Simulation summary

compound; symmetry; theory; result; lab value
Ag1 Gd1 Hg22 Mg8 Te32; P-42m, #111; r2SCAN+rVV10; "density 6.72 g cm⁻³; signed distance to the hull of all other phases (positive above) 33 meV per atom; cohesive energy Ec 2.25 eV per atom"; -
Ti2Cd2B3; Cmcm; r2SCAN+rVV10; "density 6.70 g cm⁻³; signed distance to the hull of all other phases (positive above) 74 meV per atom; cohesive energy Ec 5.16 eV per atom; density of states at the Fermi level 0.33 per eV per atom"; -
Ce2 Ga1 Pt6; C2/m, #12; r2SCAN meta-GGA; "density 14.99 g cm⁻³; signed distance to the hull of all other phases (positive above) 11 meV per atom; cohesive energy Ec 6.00 eV per atom; density of states at the Fermi level 0.89 per eV per atom"; -
Cd2 Cu1 Ga1 Te4; I-42m, #121; r2SCAN+rVV10; "density 5.88 g cm⁻³; signed distance to the hull of all other phases (positive above) 24 meV per atom; cohesive energy Ec 2.86 eV per atom"; -
Sc8C5H3; P-4m2, #115; DFT (PBEsol); "density 3.56 g cm⁻³; signed distance to the hull of all other phases (positive above) 46 meV per atom; density of states at the Fermi level 0.43 per eV per atom"; -
Zr5Al6C9; R-3m; r2SCAN meta-GGA; "density 4.98 g cm⁻³; signed distance to the hull of all other phases (positive above) 0 meV per atom; cohesive energy Ec 6.58 eV per atom; density of states at the Fermi level 0.09 per eV per atom"; -
Cu1 Nb3 O10 Pb2; I4_1/amd, #141; r2SCAN meta-GGA; "density 6.96 g cm⁻³; cohesive energy Ec 5.85 eV per atom"; -
C4 V1 W3; P6_3/mmc, #194; DFT (PBEsol); "density 13.69 g cm⁻³; signed distance to the hull of all other phases (positive above) 55 meV per atom; density of states at the Fermi level 0.44 per eV per atom"; -
Y(BF4)3; R3c; r2SCAN meta-GGA; "density 2.69 g cm⁻³; signed distance to the hull of all other phases (positive above) 24 meV per atom; cohesive energy Ec 5.47 eV per atom"; -
CaTaSiO4N; C2/c; r2SCAN meta-GGA; "density 5.49 g cm⁻³; signed distance to the hull of all other phases (positive above) 123 meV per atom; cohesive energy Ec 6.60 eV per atom"; -
Cs5La2Th10Ga30; P6/mmm; r2SCAN+rVV10; "density 6.65 g cm⁻³; signed distance to the hull of all other phases (positive above) 65 meV per atom; cohesive energy Ec 4.12 eV per atom; density of states at the Fermi level 0.32 per eV per atom"; -
O9 Sm1 Ta3; Pmc2_1, #26; r2SCAN meta-GGA; "density 7.92 g cm⁻³; signed distance to the hull of all other phases (positive above) 23 meV per atom"; -
N1 Nb1 Sc1; P4/nmm, #129; r2SCAN meta-GGA; "density 6.05 g cm⁻³; signed distance to the hull of all other phases (positive above) 105 meV per atom; cohesive energy Ec 6.43 eV per atom; density of states at the Fermi level 0.67 per eV per atom"; -
YHfSb; P4/nmm; r2SCAN meta-GGA; "density 8.61 g cm⁻³; signed distance to the hull of all other phases (positive above) 81 meV per atom; cohesive energy Ec 5.19 eV per atom; density of states at the Fermi level 0.79 per eV per atom"; -
alpha-MoO3; Pnma, #62; r2SCAN meta-GGA; "density 4.60 g cm⁻³; signed distance to the hull of all other phases (positive above) 28 meV per atom; cohesive energy Ec 5.58 eV per atom"; density 4.692 g/cm³ (orthorhombic), cohesive energy 5.5367 eV per atom (rhombic, 0 K)
ordered CoGa0.25Al0.75; Im-3m, #229; r2SCAN meta-GGA; "density 7.00 g cm⁻³; signed distance to the hull of all other phases (positive above) 2 meV per atom; cohesive energy Ec 4.51 eV per atom; density of states at the Fermi level 0.20 per eV per atom"; -
Rb2TlPt3Ir3B7N7Te12; P3; r2SCAN+rVV10; "density 6.73 g cm⁻³; signed distance to the hull of all other phases (positive above) 76 meV per atom; cohesive energy Ec 5.17 eV per atom"; -
CsLiSnS3; P-1; r2SCAN+rVV10; "density 3.22 g cm⁻³; signed distance to the hull of all other phases (positive above) 33 meV per atom; cohesive energy Ec 3.60 eV per atom"; -
Al16 Cu15 O40 Si4; Cm, #8; r2SCAN+U+rVV10; "density 4.44 g cm⁻³; signed distance to the hull of all other phases (positive above) 64 meV per atom; density of states at the Fermi level 0.08 per eV per atom"; -
Al17O24(AsO4); R3; r2SCAN meta-GGA; "density 3.77 g cm⁻³; signed distance to the hull of all other phases (positive above) 44 meV per atom; cohesive energy Ec 6.24 eV per atom"; -
Cs1 Hf12 Sb4 Te4; Cmmm, #65; r2SCAN+rVV10; "density 9.89 g cm⁻³; signed distance to the hull of all other phases (positive above) 117 meV per atom; cohesive energy Ec 5.44 eV per atom; density of states at the Fermi level 0.61 per eV per atom"; -
Al6 Os4 Si1 Zn1; P4mm, #99; r2SCAN meta-GGA; "density 10.33 g cm⁻³; cohesive energy Ec 5.54 eV per atom"; -
Ti3BN; C2/m; r2SCAN meta-GGA; "density 4.82 g cm⁻³; signed distance to the hull of all other phases (positive above) 14 meV per atom; cohesive energy Ec 6.21 eV per atom; density of states at the Fermi level 0.52 per eV per atom"; -
Al1 Cs1 Gd2 O10 Ta2; P2_1/c, #14; r2SCAN+rVV10; "density 7.70 g cm⁻³; signed distance to the hull of all other phases (positive above) 14 meV per atom; cohesive energy Ec 7.01 eV per atom"; -
As4 Ge1 Na2 Sn3; Cm, #8; r2SCAN+rVV10; "density 5.22 g cm⁻³; cohesive energy Ec 3.18 eV per atom; density of states at the Fermi level 0.267 per eV per atom"; -
Be1 Hg1 Se2; I-42d, #122; r2SCAN meta-GGA; "density 6.82 g cm⁻³; signed distance to the hull of all other phases (positive above) 30 meV per atom; cohesive energy Ec 2.90 eV per atom"; -
Fe5Co2Al; Pmma; r2SCAN meta-GGA; "density 7.45 g cm⁻³; signed distance to the hull of all other phases (positive above) 35 meV per atom; cohesive energy Ec 4.72 eV per atom; density of states at the Fermi level 0.36 per eV per atom"; -
Cu3 Nb7 O19; R-3c, #167; r2SCAN+U; "density 5.56 g cm⁻³; signed distance to the hull of all other phases (positive above) 29 meV per atom"; -
Cr1 Cu1 O4; P2_1/c, #14; r2SCAN+rVV10; "density 4.21 g cm⁻³; signed distance to the hull of all other phases (positive above) 6 meV per atom; cohesive energy Ec 4.69 eV per atom"; -
CePt2O4; I41/a; r2SCAN+U; "density 11.07 g cm⁻³; signed distance to the hull of all other phases (positive above) 42 meV per atom; density of states at the Fermi level 0.85 per eV per atom"; -
Ba1 Ga1 Li1 Mg1 N4 Si1; I-4, #82; r2SCAN+rVV10; "density 4.88 g cm⁻³; signed distance to the hull of all other phases (positive above) 122 meV per atom; cohesive energy Ec 4.60 eV per atom"; -
Co9Ti3Si16B2O50; P1; r2SCAN+U+rVV10; "density 2.49 g cm⁻³; signed distance to the hull of all other phases (positive above) 130 meV per atom"; -